Simulation summary

* As2Se3 (arsenic triselenide), freestanding sheet: hybrid DFT (HSE06) ionization potential 5.75 eV
* LaPtGe3(100) slab (I4mm, No. 107), d_slab = 9.0 Å: TM (remark: doubtful: it includes the strain energy of another functional's geometry) surface energy 1.04 J/m²
* PbHgSSe (P3m1, No. 156): DFT (r2SCAN) lattice constant a 4.290 Å, lattice constant c 7.176 Å
* Sr4PtPd5P6 (Immm), neutral P interstitial, 32-atom cell: DFT (PBEsol) density of states within about 0.4 eV of the Fermi level 0.380 states/eV per atom
* HfFe6Ge4Si2 (P6/mmm), Zn substituting for Fe, 1 in 18: DFT (r2SCAN) (remark: doubtful: this method may have relaxed the cell to another structure than the given one) density of states within about 0.4 eV of the Fermi level 0.462 states/eV per atom, spin polarisation near the Fermi level 2.59 %, net spin moment of the cell 2.499 μB, largest spin moment on one atom 2.401 μB
* Sc5GeSe5 (C2/m, No. 12): PET-OMAD-S (machine-learned potential) bulk modulus 66 GPa
* La2ZnO2 (I4/mmm, No. 139): HISS density of states within about 0.4 eV of the Fermi level 0.345 states/eV per atom
* cobaltkieserite (H2CoSO5), nitrogen dopant on an oxygen site (N(O)) (next to 1 H and 1 S), 10% N doping: DFT (r2SCAN) net spin moment of the cell 7 μB, largest spin moment on one atom 2.942 μB
* Fe10O11 (P-1): DFT (PBEsol) (remark: not the ground state) density of states within about 0.4 eV of the Fermi level 0.715 states/eV per atom, spin polarisation near the Fermi level -60.64 %, largest spin moment on one atom 3.639 μB
* ordered Sc0.5In0.5N (Pm, No. 6), gallium dopant on an indium site (Ga(In)) (site 1 of 3), sublattice concentration 1/6: DFT (r2SCAN) substitution energy -0.20 eV
* Sc3GeS2(11-20) slab (P-3m1, No. 164), d_slab = 7.4 Å: DFT (PBEsol) work function 3.76 eV
* D03 Fe3Ge, silver dopant on an iron site (Ag(Fe)) (next to 4 Fe and 4 Ge), 16.7% Ag doping: DFT (LDA) density of states within about 0.4 eV of the Fermi level 0.784 states/eV per atom, spin polarisation near the Fermi level -25.81 %, net spin moment of the cell 9.425 μB, largest spin moment on one atom 2.473 μB